DFT results

optB88-vdW//rev-vdW-DF2 run on an adlayer of (CH3)3CN on Mo(111), 1.55 nm² cell (remark: not checked against measurements) finished: mean formation energy per adsorbate at 0.6 per nm², referenced to CH4(g), NH3(g) and H2(g) = 1.34 eV, mean formation energy per adsorbate at 1.3 per nm², referenced to CH4(g), NH3(g) and H2(g) = 1.33 eV, mean formation energy per adsorbate at 1.9 per nm², referenced to CH4(g), NH3(g) and H2(g) = 1.31 eV, mean formation energy per adsorbate at 2.6 per nm², referenced to CH4(g), NH3(g) and H2(g) = 1.36 eV, mean formation energy per adsorbate at 3.2 per nm², referenced to CH4(g), NH3(g) and H2(g) = 1.44 eV, mean formation energy per adsorbate at 3.9 per nm², referenced to CH4(g), NH3(g) and H2(g) = 1.70 eV
RPBE//rev-vdW-DF2 run on overlayer of H atoms on ε-TaN(10-11) (N termination), 1.12 nm² cell (remark: not checked against measurements) finished: E_f per adsorbate at 23.2 nm⁻² (average, referenced to H2(g)) = -0.20 eV
r2SCAN+rVV10//rev-vdW-DF2 run on an adlayer of Cp on Si-terminated HfSi(210) (axes b < c < a), 2.14 nm² cell (remark: not checked against measurements; a forced packing, past saturation) finished: average formation energy per adsorbed species at 4.7 per square nanometre, relative to CH4 and H2 in the gas phase = 6.31 eV
RPBE//rev-vdW-DF2 run on adlayer of atomic O on Si-terminated MnP-type RhSi(011) (axes b < a < c), 1.58 nm² cell (remark: not checked against measurements; the surface itself rearranges; lies above a mixture of thinner and denser layers in rev-vdW-DF2) finished: E_f per adsorbate at 5.1 nm⁻² (average, referenced to O2(g)) = -2.00 eV, E_f per adsorbate at 7.6 nm⁻² (average, referenced to O2(g)) = -2.16 eV